We ran rev-vdW-DF2 on the surface reaction *HF → *F + *H on the Mo(321) surface already carrying 10.8 fluorine atoms per nm² (1.11 nm² cell) (remark: this method missed its lab check on clean surfaces' barriers; the barrier may be too high, as the path starts above the reactants' lowest state; it binds differently on the clean surface) and found that its difference in gas-referenced transition-state energy between the covered and clean surfaces (covered − clean) is 0.86 eV. When the O⁺ + Sb + 2e⁻ channel in the electron ionization of gas-phase SbO is calculated with CCSD(T)//ωB97X-D3(BJ) (remark: not checked against measurements), the Eth (thermochemical, 0 K) is 17.65 eV. We ran r²SCAN ΔSCF on r²SCAN+rVV10 geometries on an N atom (bonded to 2 C and Hf, and to Ir of the surface; one of 2 alike) of intact adsorbed Hf(NMe2)4 on bare Ir(111) (coverage 0.98 per nm²) (remark: its lab check passed, but had no case like this) and found that its N 1s XPS peak position on a Fermi-referenced binding-energy scale calibrated with one measured line is 397.95 eV. We ran ωB97M(2)//PBE0-D3(BJ) on the gas-phase reaction IrCl(PF3)2 → IrCl(PF3) + PF3 (remark: not checked against measurements; spin-orbit coupling is treated only roughly) and found that its reaction enthalpy for bond cleavage at 298 K is 281.4 kJ mol⁻¹. When the reaction SiMe2(nBu)(NMe2) → C8H20NSi* + H* (by C-H scission; SiMe2(nBu)(NMe2) = butyl(dimethylamino)dimethylsilane) on clean Cu(111) (1.48 nm² cell, gas at 10 Pa) is calculated with transition-state theory on rev-vdW-DF2//r²SCAN+rVV10 (remark: this method missed its lab check on sticking probabilities; a lower path may exist; assumes that the H is carried off), the log₁₀ of the net reaction rate per surface site (s⁻¹) at 150 °C, side reactions ignored is -5.8, the log₁₀ of the net reaction rate per surface site (s⁻¹) at 250 °C, side reactions ignored is -5.3, the log₁₀ of the net reaction rate per surface site (s⁻¹) at 350 °C, side reactions ignored is -5.0 and the log₁₀ of the net reaction rate per surface site (s⁻¹) at 450 °C, side reactions ignored is -4.7. When an adlayer of Cp on Si-terminated TiSi(210) (axes b < c < a) (0.97 nm² cell) is calculated with RPBE//rev-vdW-DF2 (remark: not checked against measurements; a forced packing, past saturation), the mean formation energy per adsorbate at 5.1 per nm², against CH4(g) and H2(g) is 7.75 eV. When the dissociation of an isolated SnH2(NH2)2 molecule into SnH(NH2)2 and H⁻ upon capture of a free electron is calculated with r²SCAN-D4//ωB97X-D3(BJ) (remark: not checked against measurements), the Eth (thermochemical, 0 K) is 2.16 eV. We ran r²SCAN+rVV10 on NH2 on fluorinated α-Al2O3(0001), bridging F density 15.3 × 10¹⁴ cm⁻² (coverage 0.73 per nm², intact) and found that its net Bader charge of the adsorbate is 0.01 e, its vacuum level shift upon adsorption is -0.33 eV and its magnitude of the net Hirshfeld spin moment on the adsorbate is 0.98 Bohr magnetons. When Si in place of one Rh atom 0.8 Å below the Si-terminated MnP-type RhSi(011) surface (axes b < a < c) is calculated with BEEF-vdW on rescaled rev-vdW-DF2 geometries (remark: the same calculation in rev-vdW-DF2 missed its lab check on pure metals; metastable, as a structure with a displaced host atom lies lower; reference state: a whole plane shifted sideways, so it may depend on the slab's size), the segregation energy relative to the equivalent site 3.3 Å below the surface (negative if this site is favored) is -0.47 eV. We ran r²SCAN ΔSCF on r²SCAN+rVV10 geometries on a surface Ru atom (bonded to H, 6 Al and 4 Ru, and to Si of the adsorbate; 0.1 Å above the adsorbate-free surface's top heavy atom; one of 2 alike) beside reacted SiH3 (split into SiH (on Ru) and 2 × H (on Ru)) on clean RuAl(110) (coverage 1.00 per nm²) (remark: its lab check passed, but had no case like this; other products may be lower) and found that its Ru 3d5/2 CLS relative to the substrate component is 0.40 eV, its initial-state component of the Ru 3d5/2 binding energy shift with respect to the substrate line is 0.30 eV and its Ru 3d5/2 final-state shift vs. the substrate line is 0.10 eV. When an antiparallel bilayer of SnS2 on HfS2 sliding from AbC AcB to AbC BaC stacking (sites lettered from the bottom, anions in capitals, strained to a common lattice) is calculated with DFT (LDA) (remark: not checked against measurements), the lattice constant is 3.591 Å, the Δ(V_vac,top − V_vac,bottom) is -92.8 mV, the switchable P_2D (half the absolute change in vertical dipole per area) is 0.411 pC/m, the sliding barrier (out of AbC AcB stacking) is 23.69 meV per unit cell, the sliding barrier per area (out of AbC AcB stacking) is 2.121 meV/Å² and the sliding barrier (out of AbC BaC stacking) is 6.11 meV per unit cell. We ran optB88-vdW//rev-vdW-DF2 on the elementary step Al(CH3CH(CH2)CH3)3* + CoCl2* → Al(CH3CH(CH2)CH3)3Cl* + CoCl* on CoAl(110) with mixed Al/Co termination (remark: the same calculation in rev-vdW-DF2 missed its lab check; the program warned about an electronic state; only an estimate, as no saddle converged; the top lies below the separated reactants or products) and found that its energy barrier measured from the isolated adsorbed reactants is -0.07 eV. We ran r²SCAN + T-matrix and Boltzmann transport on As substituting for C in 3C-SiC (space group F-43m) (charge +1, no free-carrier scattering, 1e20 defects/cm³) (remark: this method missed its lab check on dopants that give free carriers; the defect's scattering is probably a little low; may not be converged in the phonon mesh) and found that its lattice contribution to the thermal conductivity at 200 K is 321 W/m-K, its lattice contribution to the thermal conductivity at 400 K is 177 W/m-K and its lattice contribution to the thermal conductivity at 600 K is 126 W/m-K. When the reaction of H3PO4 with the hafnium silicate model compound Hf(OH)3-OSi(OH)3 to break the Hf–O bond under aqueous conditions (3 further explicit waters, etchant at 1 mol/L, a path on which the metal first binds the new group) is calculated with r²SCAN-D4/SMD//B3LYP-D4 (remark: this method missed its lab check; in ωB97M-V/SMD it lies below a neighboring minimum, so is no barrier from that side; includes the metal's uptake of water; the metal may hold too few waters; forms with a further bridge, which can be much lower, were left out), the Gibbs free energy of the second transition state (H transfer) relative to the separated reactants at 25 °C is -74.9 kJ mol⁻¹. We ran HSE06-D3(BJ) on r²SCAN+rVV10 geometries on 2L α-In2Se3 (tetrahedral sides inward, AcBbA/BcCaB → AcBbA/CaAbC sliding) (sites lettered from the bottom, anions in capitals) (remark: not checked against measurements; a layer's own planes slip at some shifts, so it may keep its form only by symmetry) and found that its Δ(V_vac,top − V_vac,bottom) is -2.6 mV and its switchable P_2D (half the absolute change in vertical dipole per area) is 0.012 pC/m. When the aqueous cleavage of the Si-Si bond of Si(SiH3)F2-SiH3 (a cluster model of silicon) by OH⁻ with N(CH3)4⁺ (3 further explicit waters, etchant at 1 mol/L, its parts already together, associative path) is calculated with r²SCAN-D4/SMD//B3LYP-D4 (remark: this method missed its lab check; in ωB97M-V/SMD it lies below a neighboring minimum, so is no barrier from that side), the free energy of TS1 with respect to the isolated reactants at 25 °C (Si–O formation with 2 H transfers) is 19.3 kJ mol⁻¹.